InN(101̄0) surface without adsorbates, reaction PH3(g) → PH2* + H* (dissociative adsorption; PH2 goes to the N atom and H to the In atom) at two bonded surface atoms (bare In and bare N), surface cell area 1.61 nm² by HSE06-D3(BJ)//r2SCAN+rVV10 (remark: r2SCAN+rVV10 missed its lab check on barriers) -> activation barrier from the adsorbed state 0.73 eV, ΔE‡ measured from the infinitely separated reactants -0.51 eV, activation energy for the back reaction 1.88 eV
hydroxylated m-HfO₂(001) with 7.6 bridging OH groups per nm², reaction O-H* + AlCl3 → O-AlCl2* + HCl (first ligand exchange), surface cell area 1.06 nm² by HSE06-D3(BJ)//r2SCAN+rVV10 (remark: r2SCAN+rVV10 missed its lab check on barriers) -> activation barrier from the adsorbed state 0.99 eV, ΔE‡ measured from the infinitely separated reactants -2.11 eV, reverse activation energy from an intermediate 0.71 eV
α-cristobalite SiO2(101) with 4.9 single silanols per nm², reaction O-SiMe3* + AlCl3 → O-AlCl2* + SiMe3Cl (inhibitor's displacement; following O-H* + SiMe3(NMe2) → O-SiMe3* + HNMe2; the grafted Si is bonded to one O of the surface), 1.63 nm² cell by HSE06-D3(BJ)//r2SCAN+rVV10 (remark: not checked against measurements; a higher saddle may lie on the way; other bonds change too) -> forward barrier, highest climb from a minimum to a saddle point 1.39 eV, ΔE‡_rev, largest rise from a minimum to a saddle 1.17 eV
adsorbate-free GaN(101̄0), etch step (*N)2(*NH)GaF → the surface without it + GaF(g) (GaF leaving; once the site has reacted with 1 HF), 0.99 nm² supercell by rev-vdW-DF2//r2SCAN+rVV10 (remark: not checked against measurements; a spin crossing wasn't calculated; it's only for a move to another site; the saddle may be that of another motion) -> energy barrier 3.36 eV, E(TS) − E(adsorbed products) 0.10 eV, largest forward energy span between any two states of the reaction profile, including desorption 5.76 eV
(2×1)-reconstructed Si₀.₅Ge₀.₅(100) surface with each dimer atom terminated by one hydrogen atom, etch step (*Si)GeH3 → *SiH + GeH2(g) (GeH2 leaving; once the site has reacted with 2 H2), initial-state bond distances at the Ge site: 1.53, 1.53 and 1.54 Å to H, 2.40 Å to Si, with two of these bonds (1.53, 2.40 Å) breaking, surface cell of 1.22 nm² by r2SCAN+rVV10 (remark: this method missed its lab check on barriers; a lower path may exist; one random arrangement of the alloy; the products lie above the transition state; the saddle covers only part of the step) -> energy barrier 1.39 eV, largest forward energy span between any two states of the reaction profile, including desorption 2.00 eV
β-Si3N4(0001) with 6.0 NH2 and 6.0 NH per nm², reaction N-H* + MnCp2 → N-Mn(C5H5)* + CpH (first ligand exchange), 1.50 nm² cell by rev-vdW-DF2//r2SCAN+rVV10 (remark: r2SCAN+rVV10 missed its lab check on barriers) -> activation barrier from the adsorbed state 1.18 eV, ΔE‡ measured from the infinitely separated reactants 0.50 eV, reverse activation barrier measured from the adsorbed final state 0.34 eV, maximum uphill energy along the full pathway through desorption, from any state to any later one 1.18 eV
2×1-reconstructed silicon (100) surface with each dimer capped by one OH and one H, every OH at the same end along the row, reaction O-H* + O-GaMe2* → (O)2GaMe* + CH4 (later ligand exchange; following O-H* + GaMe3 → O-GaMe2* + CH4; the grafted Ga is bonded to one O and one OH of the surface), 1.18 nm² surface cell by RPBE//r2SCAN+rVV10 (remark: r2SCAN+rVV10 missed its lab check on barriers) -> activation energy 1.13 eV, E(TS) − E(adsorbed products) 1.54 eV
clean InP(110), reaction GeH4(g) → GeH3* + H* (dissociative adsorption; GeH3 goes to the In atom and H to the P atom) at two bonded surface atoms (bare In and bare P), 1.47 nm² cell by HSE06-D3(BJ)//r2SCAN+rVV10 (remark: r2SCAN+rVV10 missed its lab check on barriers) -> activation barrier from the adsorbed state 1.32 eV, ΔE‡ measured from the infinitely separated reactants 0.85 eV, activation energy for the back reaction 1.42 eV, energetic span of the reaction path (largest rise from any state to a later one) 1.32 eV
dimerized Ge(100)-(2×1), θ(H) = 1 ML, one H on every dimer atom, reaction Ge-H* + Zr(NMe2)4 → Ge-Zr(NMe2)3* + HNMe2 (ligand exchange on a hydrogen-ended surface), surface cell area 1.28 nm² by HSE06-D3(BJ)//r2SCAN+rVV10 (remark: not checked against measurements) -> activation barrier from the adsorbed state 0.32 eV, ΔE‡ measured from the infinitely separated reactants -0.56 eV, reverse activation barrier measured from the adsorbed final state 0.67 eV, maximum uphill energy along the full pathway through desorption, from any state to any later one 0.42 eV
bare anatase TiO2(001), etch step CH2F2(g) → CH2 (on 2 O) + 2 F (each on 1 Ti), with the surface's Ti-O and Ti-O parted (CH2F2 breaking its C-F bond), 1.28 nm² cell by r2SCAN+rVV10 (remark: not checked against measurements; the surface is metastable, as it has a lower form) -> intrinsic activation energy (relative to the adsorbed reactant) 0.70 eV, relative energy of the transition state, with the separated reactants as zero -0.02 eV, energy barrier for the back reaction 4.42 eV, effective barrier, defined as the largest rise from any state to a later state 0.70 eV
otherwise H-passivated C(110) diamond surface, reaction C2H4(g) → C2H4* (addition to dangling bonds; one C atom bonds to the bare site) at a bare C atom, neighbouring C atom carrying H, lateral cell area 1.07 nm² by RPBE//r2SCAN+rVV10 (remark: r2SCAN+rVV10 missed its lab check on barriers) -> activation barrier from the adsorbed state 0.93 eV, ΔE‡ measured from the infinitely separated reactants 1.06 eV, activation energy for the back reaction 0.19 eV, energetic span of the reaction path (largest rise from any state to a later one) 1.06 eV
clean platinum (111) surface, reaction TiCl4 → TiCl3* + Cl* (dissociative adsorption), surface cell area 1.07 nm² by r2SCAN+rVV10 (remark: this method missed its lab check on barriers; its electronic state is in doubt) -> activation barrier from the adsorbed state 0.32 eV, ΔE‡ measured from the infinitely separated reactants -1.58 eV, activation energy for the back reaction 0.29 eV, energetic span of the reaction path (largest rise from any state to a later one) 0.32 eV